Calculated properties

Crystal, Case, Method, Remark, ¹⁷O quadrupole coupling constant (C_Q) [MHz], η (EFG)
amorphous InGaZnO4, "O atom (neighbours Ga at 1.90 Å (which has 4 O), Ga at 1.90 Å (4 O), Zn at 2.09 Å (4 O), Zn at 2.20 Å (5 O); 2.72 Å from the defect) at an O vacancy (charge +2; the missing O was bonded to 1 Ga and 3 Zn; nearest metals Zn at 2.1 Å, Zn at 2.6 Å, Zn at 2.7 Å, Ga at 2.9 Å and In at 3.5 Å)", DFT (r2SCAN), such values missed their lab check; a learned potential made the glass, 3.79, 0.18